Rb3YBr6 (R-3); GGA-PBEsol (remark: without LO-TO splitting); highest-frequency Γ mode without LO–TO splitting 187 cm-1
MoAlB4 (Immm); HSE06 (remark: without LO-TO splitting); highest-frequency Γ mode without LO–TO splitting 1054 cm-1
Rh2PtAl (P4/mmm); HSE06 (remark: without LO-TO splitting); highest-frequency Γ mode without LO–TO splitting 256 cm-1
Cd2SnSiAs4 (I-42m); MACE-MPA-0 (machine-learned potential) (remark: without LO-TO splitting); highest-frequency Γ mode without LO–TO splitting 329 cm-1
Au2In2Sb (P-3m1), -4.5% uniaxial strain along [11-20]; r²SCAN (remark: without LO-TO splitting); highest-frequency Γ mode without LO–TO splitting 145 cm-1
CdBi2HfO6 (R3), on the lattice of MgBi2HfO6; r2SCAN+D3(BJ)-ATM (remark: without LO-TO splitting); highest-frequency Γ mode without LO–TO splitting 717 cm-1
Cd3ZnSe3Te (Cm), at 3 GPa; Stillinger-Weber (force field) (remark: without LO-TO splitting); highest-frequency Γ mode without LO–TO splitting 311 cm-1
zinc silicon diarsenide (R3m), +1% biaxial strain in the (11-20) plane; r²SCAN (remark: without LO-TO splitting); highest-frequency Γ mode without LO–TO splitting 434 cm-1
Ga3N2As (P3m1); r²SCAN (remark: without LO-TO splitting); highest-frequency Γ mode without LO–TO splitting 650 cm-1
In7P2As3Sb2 (R3m), -1.5% uniaxial strain along [1-100]; GGA-PBEsol (remark: without LO-TO splitting); highest-frequency Γ mode without LO–TO splitting 305 cm-1
CaRhCoP2 (I-4m2), +4.5% shear strain between [110] and [001]; r²SCAN (remark: without LO-TO splitting); highest-frequency Γ mode without LO–TO splitting 366 cm-1
krypton (P6_3/mmc), at 3 GPa; vdW-DF3-opt1 (remark: without LO-TO splitting); highest-frequency Γ mode without LO–TO splitting 110 cm-1
TiRuIrAl (F-43m); LDA (remark: without LO-TO splitting); highest-frequency Γ mode without LO–TO splitting 334 cm-1
molybdenum dinitride (Fd-3m); r²SCAN (remark: without LO-TO splitting); highest-frequency Γ mode without LO–TO splitting 1180 cm-1
AgRu7 (P4/mmm), on the lattice of AgCu7; HSE06 (remark: without LO-TO splitting); highest-frequency Γ mode without LO–TO splitting 303 cm-1
BaP2 (I41/amd); PET-MAD-S 1.6 (machine-learned potential) (remark: without LO-TO splitting); highest-frequency Γ mode without LO–TO splitting 314 cm-1
ZrNiAuAl (P-3m1); EAM (force field) (remark: without LO-TO splitting); highest-frequency Γ mode without LO–TO splitting 264 cm-1
HgB2C8N8 (P-3m1), +1.5% biaxial strain in the (0001) plane; PET-MAD-S 1.6+D3(BJ) (machine-learned potential) (remark: without LO-TO splitting); highest-frequency Γ mode without LO–TO splitting 2202 cm-1
ordered Mg0.75Cd0.25O (P-43m); vdW-DF3-opt1 (remark: without LO-TO splitting); highest-frequency Γ mode without LO–TO splitting 521 cm-1
LiLa2AgO2Se2 (P-4m2); r2SCAN+D3(BJ)-ATM (remark: without LO-TO splitting); highest-frequency Γ mode without LO–TO splitting 455 cm-1
NaAlSe2 (C2/c), +1.6% biaxial strain in the (001) plane, other dimensions held; GGA-PBEsol (remark: without LO-TO splitting); highest-frequency Γ mode without LO–TO splitting 407 cm-1
Al2Ti4O11 (P-1); SevenNet-l3i5+D3(BJ) (machine-learned potential) (remark: without LO-TO splitting); highest-frequency Γ mode without LO–TO splitting 966 cm-1
bismuth orthotantalate (I4_1/a); PET-MAD-S 1.6 (machine-learned potential) (remark: without LO-TO splitting); highest-frequency Γ mode without LO–TO splitting 799 cm-1
ScMoN3 (Ama2); HSE06 (remark: without LO-TO splitting); highest-frequency Γ mode without LO–TO splitting 959 cm-1